formula & system & functional & remark & result \\
\hline
gas-phase reaction SnH2Me2 → SnH2Me + Me & - & ωB97M(2)//PBE0-D3(BJ) & - & bond dissociation energy at 298 K (as an enthalpy) 295.4 kJ mol⁻¹ \\
gas-phase reaction CrCl → Cr + Cl & - & PBE0-D3(BJ) & - & bond dissociation energy at 298 K (as an enthalpy) 368.3 kJ mol⁻¹; reaction entropy at a temperature of 298 K and a pressure of 1 bar 88 J/(mol K) \\
gas-phase reaction HfCl3(acac) → HfCl3 + acac & acac: acetylacetonato & PBE0-D3(BJ) & not checked against measurements & bond dissociation energy at 298 K (as an enthalpy) 519.2 kJ mol⁻¹; reaction entropy at a temperature of 298 K and a pressure of 1 bar 204 J/(mol K) \\
gas-phase reaction Pd(MeCp)(allyl) → Pd(allyl) + MeCp & - & ωB97M-V//PBE0-D3(BJ) & not checked against measurements; unsure, as CCSD(T) disagrees & bond dissociation energy at 298 K (as an enthalpy) 292.5 kJ mol⁻¹; Gibbs free energy change of the reaction at 298 K and 1 bar 230 kJ mol⁻¹; Gibbs free energy change of the reaction at 500 K and 1 bar 188 kJ mol⁻¹; Gibbs free energy change of the reaction at 700 K and 1 bar 145 kJ mol⁻¹ \\
gas-phase reaction InF3(NH2Me) → InF3 + MeNH2 & - & ωB97M(2)//PBE0-D3(BJ) & this method missed its lab check & bond dissociation energy at 298 K (as an enthalpy) 152.9 kJ mol⁻¹ \\
gas-phase reaction Ni(nacnac)2 → Ni(nacnac) + nacnac & nacnac: N,N'-dimethyl-2,4-pentanediiminato & ωB97M(2)//PBE0-D3(BJ) & not checked against measurements & bond dissociation energy at 298 K (as an enthalpy) 332.8 kJ mol⁻¹ \\
the gas-phase reaction BCl3(NH3) → BCl3 + NH3 & - & r2SCAN-D4//PBE0-D3(BJ) & this method missed its lab check & bond dissociation energy at 298 K (as an enthalpy) 97.6 kJ mol⁻¹ \\
the gas-phase reaction GaEt3(PMe3) → GaEt3 + PMe3 & - & ωB97M-V//PBE0-D3(BJ) & this method missed its lab check & bond dissociation energy at 298 K (as an enthalpy) 77.1 kJ mol⁻¹; Gibbs free energy change of the reaction at 298 K and 1 bar 26 kJ mol⁻¹; Gibbs free energy change of the reaction at 500 K and 1 bar -10 kJ mol⁻¹; Gibbs free energy change of the reaction at 700 K and 1 bar -46 kJ mol⁻¹ \\
gas-phase reaction BH3(SMe2) → BH3 + Me2S & - & ωB97M(2)//PBE0-D3(BJ) & this method missed its lab check & bond dissociation energy at 298 K (as an enthalpy) 108.0 kJ mol⁻¹ \\
gas-phase reaction Ru(C6H6)(C4H6) → Ru(C4H6) + C6H6 & C4H6: butadiene & ωB97M(2)//PBE0-D3(BJ) & not checked against measurements; far from the other functionals & bond dissociation energy at 298 K (as an enthalpy) 351.5 kJ mol⁻¹ \\
the gas-phase reaction SnH3(iBu) → SnH3 + iBu & - & CCSD(T)//PBE0-D3(BJ) & - & bond dissociation energy at 298 K (as an enthalpy) 277.7 kJ mol⁻¹ \\
gas-phase reaction Hf(OMe)3(OtBu) → Hf(OMe)2(OtBu) + OMe & - & ωB97M-V//PBE0-D3(BJ) & not checked against measurements & bond dissociation energy at 298 K (as an enthalpy) 483.5 kJ mol⁻¹; Gibbs free energy change of the reaction at 298 K and 1 bar 426 kJ mol⁻¹; Gibbs free energy change of the reaction at 500 K and 1 bar 384 kJ mol⁻¹; Gibbs free energy change of the reaction at 700 K and 1 bar 342 kJ mol⁻¹ \\
the gas-phase reaction GeCl3(OCH2CF3) → GeCl3 + OCH2CF3 & - & ωB97M-V//PBE0-D3(BJ) & not checked against measurements & bond dissociation energy at 298 K (as an enthalpy) 349.9 kJ mol⁻¹; Gibbs free energy change of the reaction at 298 K and 1 bar 292 kJ mol⁻¹; Gibbs free energy change of the reaction at 500 K and 1 bar 251 kJ mol⁻¹; Gibbs free energy change of the reaction at 700 K and 1 bar 209 kJ mol⁻¹ \\
the gas-phase reaction Y(NEtMe)3 → Y(NEtMe)2 + NEtMe & - & PBE0-D3(BJ) & not checked against measurements & bond dissociation energy at 298 K (as an enthalpy) 332.2 kJ mol⁻¹; reaction entropy at a temperature of 298 K and a pressure of 1 bar 210 J/(mol K) \\
the gas-phase reaction GeMe3(SiH3) → GeMe3 + SiH3 & - & ωB97M-V//PBE0-D3(BJ) & - & bond dissociation energy at 298 K (as an enthalpy) 307.1 kJ mol⁻¹; Gibbs free energy change of the reaction at 298 K and 1 bar 258 kJ mol⁻¹; Gibbs free energy change of the reaction at 500 K and 1 bar 225 kJ mol⁻¹; Gibbs free energy change of the reaction at 700 K and 1 bar 192 kJ mol⁻¹ \\
gas-phase reaction SeMePh → SeMe + Ph & - & ωB97M(2)//PBE0-D3(BJ) & not checked against measurements & bond dissociation energy at 298 K (as an enthalpy) 318.3 kJ mol⁻¹ \\
the gas-phase reaction GeMe3(OMe) → GeMe3 + OMe & - & CCSD(T)//PBE0-D3(BJ) & not checked against measurements & bond dissociation energy at 298 K (as an enthalpy) 399.1 kJ mol⁻¹ \\
gas-phase reaction AuMe3(OH2) → AuMe3 + H2O & - & ωB97M(2)//PBE0-D3(BJ) & this method missed its lab check & bond dissociation energy at 298 K (as an enthalpy) 67.0 kJ mol⁻¹ \\
the gas-phase reaction ZrCl3(NH2) → ZrCl3 + NH2 & - & r2SCAN-D4//PBE0-D3(BJ) & not checked against measurements & bond dissociation energy at 298 K (as an enthalpy) 403.1 kJ mol⁻¹ \\
gas-phase reaction Te(NHtBu)2 → Te(NHtBu) + NHtBu & - & ωB97M(2)//PBE0-D3(BJ) & not checked against measurements & bond dissociation energy at 298 K (as an enthalpy) 214.6 kJ mol⁻¹ \\
gas-phase reaction Ge(NH2)4 → Ge(NH2)3 + NH2 & - & ωB97M-V//PBE0-D3(BJ) & not checked against measurements & bond dissociation energy at 298 K (as an enthalpy) 367.3 kJ mol⁻¹; Gibbs free energy change of the reaction at 298 K and 1 bar 314 kJ mol⁻¹; Gibbs free energy change of the reaction at 500 K and 1 bar 278 kJ mol⁻¹; Gibbs free energy change of the reaction at 700 K and 1 bar 242 kJ mol⁻¹ \\
the gas-phase reaction ZrCl4(OH2) → ZrCl4 + H2O & - & ωB97M-V//PBE0-D3(BJ) & not checked against measurements & bond dissociation energy at 298 K (as an enthalpy) 63.5 kJ mol⁻¹; Gibbs free energy change of the reaction at 298 K and 1 bar 28 kJ mol⁻¹; Gibbs free energy change of the reaction at 500 K and 1 bar 3 kJ mol⁻¹; Gibbs free energy change of the reaction at 700 K and 1 bar -20 kJ mol⁻¹ \\
gas-phase reaction Ni(CO)3(SMe2) → Ni(CO)2(SMe2) + CO & - & ωB97M-V//PBE0-D3(BJ) & this method missed its lab check; unsure, as CCSD(T) disagrees & bond dissociation energy at 298 K (as an enthalpy) 93.1 kJ mol⁻¹; Gibbs free energy change of the reaction at 298 K and 1 bar 48 kJ mol⁻¹; Gibbs free energy change of the reaction at 500 K and 1 bar 16 kJ mol⁻¹; Gibbs free energy change of the reaction at 700 K and 1 bar -15 kJ mol⁻¹ \\
gas-phase reaction Ir(allyl)(chd) → Ir(chd) + allyl & chd: 1,3-cyclohexadiene & ωB97M-V//PBE0-D3(BJ) & not checked against measurements & bond dissociation energy at 298 K (as an enthalpy) 406.7 kJ mol⁻¹; Gibbs free energy change of the reaction at 298 K and 1 bar 349 kJ mol⁻¹; Gibbs free energy change of the reaction at 500 K and 1 bar 309 kJ mol⁻¹; Gibbs free energy change of the reaction at 700 K and 1 bar 268 kJ mol⁻¹ \\